[r2SCAN] Sr2Ga [Pnma]: modulus of rigidity (G) = 11 GPa, Young's modulus of elasticity = 29 GPa
[r²SCAN+rVV10] Ag2Se3Si [Cmc21]: modulus of rigidity (G) = 12 GPa, Young's modulus of elasticity = 34 GPa
[r²SCAN+U] Co2Mg7O9 [Fm-3m]: modulus of rigidity (G) = 120 GPa, Young's modulus of elasticity = 292 GPa
[r2SCAN] GeIrTi [Pnma]: modulus of rigidity (G) = 82 GPa, Young's modulus of elasticity = 217 GPa
[r²SCAN+rVV10] Ba5Bi2O2 [Pnma]: modulus of rigidity (G) = 15 GPa, Young's modulus of elasticity = 40 GPa
[r2SCAN] ScBe4C2N [R3m]: modulus of rigidity (G) = 200 GPa, Young's modulus of elasticity = 451 GPa
[r²SCAN+rVV10] BaCs2O2 [R-3m]: modulus of rigidity (G) = 9 GPa, Young's modulus of elasticity = 24 GPa
[r²SCAN+rVV10] HfLa2Pb6Sn2Te13 [P-1]: modulus of rigidity (G) = 19 GPa, Young's modulus of elasticity = 47 GPa
[r²SCAN+rVV10] La5N4O3Sr2 [I4/mmm]: modulus of rigidity (G) = 67 GPa, Young's modulus of elasticity = 170 GPa
[r²SCAN+rVV10] K2Ba3F8 [P-3m1]: modulus of rigidity (G) = 18 GPa, Young's modulus of elasticity = 49 GPa
[r2SCAN] Ca2Ge3 [P21/m]: modulus of rigidity (G) = 41 GPa, Young's modulus of elasticity = 99 GPa
[r2SCAN] FeH4Mn [P1]: modulus of rigidity (G) = 48 GPa, Young's modulus of elasticity = 118 GPa
[r2SCAN] CsC8 [P6/mmm]: modulus of rigidity (G) = 68 GPa, Young's modulus of elasticity = 167 GPa
[r2SCAN] Mg2PBr [R-3m]: modulus of rigidity (G) = 19 GPa, Young's modulus of elasticity = 52 GPa
[r²SCAN+rVV10] BiPd4Pt5 [I4/mmm]: modulus of rigidity (G) = 52 GPa, Young's modulus of elasticity = 144 GPa
[PBEsol] Al8Mo11ReN24 [Amm2]: modulus of rigidity (G) = 197 GPa, Young's modulus of elasticity = 480 GPa
[r2SCAN] Be4HfN4 [R3m]: modulus of rigidity (G) = 119 GPa, Young's modulus of elasticity = 300 GPa
[r2SCAN] CaCu7O12 [Im-3]: modulus of rigidity (G) = 78 GPa, Young's modulus of elasticity = 206 GPa
[r²SCAN+rVV10] As4K12O17 [P1]: modulus of rigidity (G) = 15 GPa, Young's modulus of elasticity = 39 GPa
[r2SCAN] C4Cr4Y [I4/m]: modulus of rigidity (G) = 108 GPa, Young's modulus of elasticity = 275 GPa
[PBEsol] Au3CoPb4Y4 [P-43m]: modulus of rigidity (G) = 36 GPa, Young's modulus of elasticity = 93 GPa
[r2SCAN] NO2SmTi [P21]: modulus of rigidity (G) = 109 GPa, Young's modulus of elasticity = 276 GPa
[r2SCAN] AlCd4InMg10Se16Tl2 [Pm]: modulus of rigidity (G) = 17 GPa, Young's modulus of elasticity = 46 GPa
[r2SCAN] CsN12Ta6Zr3 [P-31m]: modulus of rigidity (G) = 45 GPa, Young's modulus of elasticity = 117 GPa
[r²SCAN+U] vanadium dioxide fluoride (VO2F) [P3121]: modulus of rigidity (G) = 67 GPa, Young's modulus of elasticity = 137 GPa
[r2SCAN] lanthanum dicyanamide (LaC6N9) [Cmcm]: modulus of rigidity (G) = 14 GPa, Young's modulus of elasticity = 35 GPa
[r2SCAN] SbSc5Se5 [C2/m]: modulus of rigidity (G) = 46 GPa, Young's modulus of elasticity = 113 GPa
[r2SCAN] CeK2O3 [C2/m]: modulus of rigidity (G) = 33 GPa, Young's modulus of elasticity = 84 GPa
[r2SCAN] Ca3O4Y [Pm-3m]: modulus of rigidity (G) = 88 GPa, Young's modulus of elasticity = 216 GPa
[r2SCAN] YHf3N4 [P63/mmc]: modulus of rigidity (G) = 161 GPa, Young's modulus of elasticity = 396 GPa
[r2SCAN] O7PbTa2 [C2/c]: modulus of rigidity (G) = 68 GPa, Young's modulus of elasticity = 173 GPa
[r²SCAN+rVV10] Re3Si4Te3 [Im-3m]: modulus of rigidity (G) = 116 GPa, Young's modulus of elasticity = 278 GPa